Calculated properties

N in place of one Si atom 0.3 Å below the Si-terminated C49-TiSi2(021) surface, axes a < c < b, N relaxes off the site / rev-vdW-DF2 (remark: this method missed its lab check on pure metals; the real surface would probably be partly covered by its own adatoms) / reaction energy of N-for-Si substitution by NH₃ gas, with 3/2 H₂(g) and solid Si as by-products: 0.45 eV / energy of segregation from the corresponding site 5.1 Å deep to this site (negative if favorable): -2.28 eV
W substituting for one Si atom at a depth of 3.8 Å in Co/Si-terminated CoSi₂(110) / r²SCAN+rVV10 on rescaled rev-vdW-DF2 geometries (remark: the same calculation in rev-vdW-DF2 missed its lab check on pure metals) / substitution energy of W for Si relative to bulk W and bulk Si: 1.16 eV
As in place of one Si atom 4.5 Å below the Si-terminated hexagonal MoSi2(10-11) surface / RPBE on rescaled rev-vdW-DF2 geometries (remark: the same calculation in rev-vdW-DF2 missed its lab check on pure metals) / reaction energy of As-for-Si substitution by AsH₃ gas, with 3/2 H₂(g) and solid Si as by-products: 0.60 eV
Br substituting for one Sc atom at a depth of 4.9 Å in Al/Sc-terminated Al₃Sc(111), Br relaxes off the site / BEEF-vdW on rescaled rev-vdW-DF2 geometries (remark: the same calculation in rev-vdW-DF2 missed its lab check on pure metals) / E_f(Br_Sc) vs. HBr(g) − 0.5 H₂(g) and solid Sc: 4.83 eV